GGA-PBEsol gives GeNbRu [#187] a ⟨ρλ⟩ (orientational average) of 10.13 10⁻¹⁶ Ω m², a bulk resistivity × MFP, basal plane of 14.72 10⁻¹⁶ Ω m², a c-axis resistivity–mean free path product of 6.244 10⁻¹⁶ Ω m², a Poisson's ratio (Hill) of 0.320, a speed of sound (longitudinal, polycrystalline) of 6.003 km s⁻¹ and a polycrystalline shear wave velocity of 3.091 km s⁻¹.
GGA-PBEsol gives HfZrMoAu [P4mm] a ⟨ρλ⟩ (orientational average) of 10.28 10⁻¹⁶ Ω m², a bulk resistivity × MFP, basal plane of 10.25 10⁻¹⁶ Ω m², a c-axis resistivity–mean free path product of 10.32 10⁻¹⁶ Ω m², a Poisson's ratio (Hill) of 0.362, a speed of sound (longitudinal, polycrystalline) of 4.203 km s⁻¹ and a polycrystalline shear wave velocity of 1.955 km s⁻¹.
GGA-PBEsol predicts that Mo2NiRu [#123] has a ⟨ρλ⟩ (orientational average) of 7.224 10⁻¹⁶ Ω m², a bulk resistivity × MFP, basal plane of 7.387 10⁻¹⁶ Ω m², a c-axis resistivity–mean free path product of 6.920 10⁻¹⁶ Ω m², a Poisson's ratio (Hill) of 0.299, a speed of sound (longitudinal, polycrystalline) of 6.541 km s⁻¹ and a polycrystalline shear wave velocity of 3.501 km s⁻¹.
GGA-PBEsol predicts that Cu3Ru [#139] has a ⟨ρλ⟩ (orientational average) of 11.13 10⁻¹⁶ Ω m², a bulk resistivity × MFP, basal plane of 11.35 10⁻¹⁶ Ω m², a c-axis resistivity–mean free path product of 10.71 10⁻¹⁶ Ω m², a Poisson's ratio (Hill) of 0.346, a speed of sound (longitudinal, polycrystalline) of 5.420 km s⁻¹ and a polycrystalline shear wave velocity of 2.627 km s⁻¹.
GGA-PBEsol gives InRh2Si [P4/mmm] a ⟨ρλ⟩ (orientational average) of 14.18 10⁻¹⁶ Ω m², a bulk resistivity × MFP, basal plane of 15.86 10⁻¹⁶ Ω m², a c-axis resistivity–mean free path product of 11.70 10⁻¹⁶ Ω m², a Poisson's ratio (Hill) of 0.362, a speed of sound (longitudinal, polycrystalline) of 5.200 km s⁻¹ and a polycrystalline shear wave velocity of 2.420 km s⁻¹.
GGA-PBEsol gives GaRh2Ti [#123] a ⟨ρλ⟩ (orientational average) of 9.398 10⁻¹⁶ Ω m², a bulk resistivity × MFP, basal plane of 11.23 10⁻¹⁶ Ω m², a c-axis resistivity–mean free path product of 7.089 10⁻¹⁶ Ω m², a Poisson's ratio (Hill) of 0.341, a speed of sound (longitudinal, polycrystalline) of 5.701 km s⁻¹ and a polycrystalline shear wave velocity of 2.802 km s⁻¹.
GGA-PBEsol gives Cu3PtRh2 [#156] (on the lattice of Ru3Rh2Pt) a ⟨ρλ⟩ (orientational average) of 7.232 10⁻¹⁶ Ω m², a bulk resistivity × MFP, basal plane of 6.283 10⁻¹⁶ Ω m² and a c-axis resistivity–mean free path product of 10.37 10⁻¹⁶ Ω m².
GGA-PBEsol predicts that Ag2CdPt [#187] has a ⟨ρλ⟩ (orientational average) of 9.905 10⁻¹⁶ Ω m², a bulk resistivity × MFP, basal plane of 8.346 10⁻¹⁶ Ω m², a c-axis resistivity–mean free path product of 15.82 10⁻¹⁶ Ω m², a Poisson's ratio (Hill) of 0.365, a speed of sound (longitudinal, polycrystalline) of 3.839 km s⁻¹ and a polycrystalline shear wave velocity of 1.770 km s⁻¹.
GGA-PBEsol gives Ag2Hf [#191] a ⟨ρλ⟩ (orientational average) of 10.58 10⁻¹⁶ Ω m², a bulk resistivity × MFP, basal plane of 12.58 10⁻¹⁶ Ω m², a c-axis resistivity–mean free path product of 8.032 10⁻¹⁶ Ω m², a Poisson's ratio (Hill) of 0.334, a speed of sound (longitudinal, polycrystalline) of 3.997 km s⁻¹ and a polycrystalline shear wave velocity of 1.997 km s⁻¹.
GGA-PBEsol predicts that Sc2HfPd [P4/mmm] has a ⟨ρλ⟩ (orientational average) of 9.091 10⁻¹⁶ Ω m², a bulk resistivity × MFP, basal plane of 7.487 10⁻¹⁶ Ω m², a c-axis resistivity–mean free path product of 15.91 10⁻¹⁶ Ω m², a Poisson's ratio (Hill) of 0.307, a speed of sound (longitudinal, polycrystalline) of 4.406 km s⁻¹ and a polycrystalline shear wave velocity of 2.325 km s⁻¹.
GGA-PBEsol predicts that CaNiSi2 [R3m] has a ⟨ρλ⟩ (orientational average) of 19.00 10⁻¹⁶ Ω m², a bulk resistivity × MFP, basal plane of 15.58 10⁻¹⁶ Ω m², a c-axis resistivity–mean free path product of 33.94 10⁻¹⁶ Ω m², a Poisson's ratio (Hill) of 0.273, a speed of sound (longitudinal, polycrystalline) of 6.443 km s⁻¹ and a polycrystalline shear wave velocity of 3.603 km s⁻¹.
GGA-PBEsol gives Ag2CaGa [#166] a ⟨ρλ⟩ (orientational average) of 11.59 10⁻¹⁶ Ω m², a bulk resistivity × MFP, basal plane of 10.85 10⁻¹⁶ Ω m², a c-axis resistivity–mean free path product of 13.42 10⁻¹⁶ Ω m², a Poisson's ratio (Hill) of 0.271, a speed of sound (longitudinal, polycrystalline) of 3.402 km s⁻¹ and a polycrystalline shear wave velocity of 1.907 km s⁻¹.
GGA-PBEsol predicts that AgAuLaMg [#160] has a ⟨ρλ⟩ (orientational average) of 11.68 10⁻¹⁶ Ω m², a bulk resistivity × MFP, basal plane of 9.671 10⁻¹⁶ Ω m², a c-axis resistivity–mean free path product of 19.98 10⁻¹⁶ Ω m², a Poisson's ratio (Hill) of 0.329, a speed of sound (longitudinal, polycrystalline) of 3.474 km s⁻¹ and a polycrystalline shear wave velocity of 1.754 km s⁻¹.
GGA-PBEsol gives BaPdP [P-6m2] a ⟨ρλ⟩ (orientational average) of 17.07 10⁻¹⁶ Ω m², a bulk resistivity × MFP, basal plane of 11.93 10⁻¹⁶ Ω m², a c-axis resistivity–mean free path product of 121.9 10⁻¹⁶ Ω m², a Poisson's ratio (Hill) of 0.322, a speed of sound (longitudinal, polycrystalline) of 4.269 km s⁻¹ and a polycrystalline shear wave velocity of 2.186 km s⁻¹.
GGA-PBEsol predicts that ordered RuNiGe0.5Si0.5 [#99] (on the lattice of Pt2Ni2GeSi) has a ⟨ρλ⟩ (orientational average) of 10.32 10⁻¹⁶ Ω m², a bulk resistivity × MFP, basal plane of 9.308 10⁻¹⁶ Ω m² and a c-axis resistivity–mean free path product of 13.18 10⁻¹⁶ Ω m².
GGA-PBEsol predicts that CuNbRu2 [#123] has a ⟨ρλ⟩ (orientational average) of 7.451 10⁻¹⁶ Ω m², a bulk resistivity × MFP, basal plane of 6.432 10⁻¹⁶ Ω m², a c-axis resistivity–mean free path product of 10.91 10⁻¹⁶ Ω m², a Poisson's ratio (Hill) of 0.313, a speed of sound (longitudinal, polycrystalline) of 6.125 km s⁻¹ and a polycrystalline shear wave velocity of 3.195 km s⁻¹.
r²SCAN predicts that Cu3Rh2 [#166] (on the lattice of Au2Cu3) has a ⟨ρλ⟩ (orientational average) of 9.854 10⁻¹⁶ Ω m², a bulk resistivity × MFP, basal plane of 10.79 10⁻¹⁶ Ω m² and a c-axis resistivity–mean free path product of 8.398 10⁻¹⁶ Ω m².
GGA-PBEsol predicts that NbSiZn2 [#123] has a ⟨ρλ⟩ (orientational average) of 9.325 10⁻¹⁶ Ω m², a bulk resistivity × MFP, basal plane of 8.304 10⁻¹⁶ Ω m², a c-axis resistivity–mean free path product of 12.36 10⁻¹⁶ Ω m², a Poisson's ratio (Hill) of 0.308, a speed of sound (longitudinal, polycrystalline) of 5.635 km s⁻¹ and a polycrystalline shear wave velocity of 2.966 km s⁻¹.
GGA-PBEsol gives CuHf2Ru [#123] a ⟨ρλ⟩ (orientational average) of 11.13 10⁻¹⁶ Ω m², a bulk resistivity × MFP, basal plane of 10.75 10⁻¹⁶ Ω m², a c-axis resistivity–mean free path product of 11.97 10⁻¹⁶ Ω m², a Poisson's ratio (Hill) of 0.328, a speed of sound (longitudinal, polycrystalline) of 4.440 km s⁻¹ and a polycrystalline shear wave velocity of 2.248 km s⁻¹.
GGA-PBEsol predicts that AuCuZr [#187] has a ⟨ρλ⟩ (orientational average) of 10.62 10⁻¹⁶ Ω m², a bulk resistivity × MFP, basal plane of 13.00 10⁻¹⁶ Ω m², a c-axis resistivity–mean free path product of 7.781 10⁻¹⁶ Ω m², a Poisson's ratio (Hill) of 0.339, a speed of sound (longitudinal, polycrystalline) of 4.341 km s⁻¹ and a polycrystalline shear wave velocity of 2.142 km s⁻¹.
GGA-PBEsol predicts that Sc2TiGa [P4/mmm] has a ⟨ρλ⟩ (orientational average) of 12.13 10⁻¹⁶ Ω m², a bulk resistivity × MFP, basal plane of 10.15 10⁻¹⁶ Ω m², a c-axis resistivity–mean free path product of 19.89 10⁻¹⁶ Ω m², a Poisson's ratio (Hill) of 0.258, a speed of sound (longitudinal, polycrystalline) of 5.756 km s⁻¹ and a polycrystalline shear wave velocity of 3.289 km s⁻¹.
GGA-PBEsol gives AlMgY2 [#123] a ⟨ρλ⟩ (orientational average) of 22.59 10⁻¹⁶ Ω m², a bulk resistivity × MFP, basal plane of 22.35 10⁻¹⁶ Ω m², a c-axis resistivity–mean free path product of 23.11 10⁻¹⁶ Ω m², a Poisson's ratio (Hill) of 0.252, a speed of sound (longitudinal, polycrystalline) of 5.041 km s⁻¹ and a polycrystalline shear wave velocity of 2.903 km s⁻¹.
r²SCAN predicts that AgAlLaSr [#216] (on the lattice of SrLaAgSn) (remark: doubtful) has a ⟨ρλ⟩ (orientational average) of 16.29 10⁻¹⁶ Ω m².
GGA-PBEsol gives BaGaPt [#187] a ⟨ρλ⟩ (orientational average) of 15.15 10⁻¹⁶ Ω m², a bulk resistivity × MFP, basal plane of 14.23 10⁻¹⁶ Ω m², a c-axis resistivity–mean free path product of 17.38 10⁻¹⁶ Ω m², a Poisson's ratio (Hill) of 0.409, a speed of sound (longitudinal, polycrystalline) of 2.986 km s⁻¹ and a polycrystalline shear wave velocity of 1.169 km s⁻¹.